Computed values

1. RhPtCu2 (R3m): PET-OMAD-S (machine-learned potential) (remark: without LO-TO splitting) top zone-centre optical mode 255 cm-1
2. orthorhombic SrSn₂Te₃ (Pmc2₁, no. 26): DFT-PBEsol (remark: without LO-TO splitting) top zone-centre optical mode 149 cm-1
3. orthorhombic V₁₁Ru (Immm, no. 71): DFT-PBEsol (remark: without LO-TO splitting) top zone-centre optical mode 294 cm-1
4. ScInS2 (P63/mmc): DFT-PBEsol (remark: without LO-TO splitting) top zone-centre optical mode 360 cm-1
5. Ta5W4Pt (P4/mmm): EAM (force field) (remark: without LO-TO splitting) top zone-centre optical mode 175 cm-1
6. orthorhombic TiMoAl₂ (Imm2, no. 44): PET-OMat-S (machine-learned potential) (remark: without LO-TO splitting) top zone-centre optical mode 356 cm-1
7. monoclinic Hf₂PtSe₄Te₂ (Cm, no. 8): rVV10 (remark: without LO-TO splitting) top zone-centre optical mode 222 cm-1
8. tetragonal LaCoPdP₂ (P4/nmm, no. 129): DFT-PBEsol (remark: without LO-TO splitting) top zone-centre optical mode 373 cm-1